Computed values

crystal	symmetry	functional	spectral reflectance R(λ) at 450 nm [%]	spectral reflectance R(λ) at 550 nm [%]	spectral reflectance R(λ) at 633 nm [%]	spectral reflectance R(λ) at 650 nm [%]
La2Mg6Si3	P-62m	r2SCAN meta-GGA	53	59	60	60
CaMg2Zn6	P6/mmm	r2SCAN meta-GGA	74	74	81	82
CaScIn2	P4/mmm	r2SCAN meta-GGA	53	55	52	52
BaMg4Si3	P4/mmm	r2SCAN meta-GGA	52	50	48	48
ScTiRhIr	F-43m	r2SCAN meta-GGA	41	43	49	50
CaRhPd2In4	R-3m	r2SCAN meta-GGA	40	54	62	62
RhSnS3	P2_1/m	r2SCAN+rVV10	39	39	44	47
Y8Sb3AsTe4	R-3m	r2SCAN+rVV10	33	29	24	23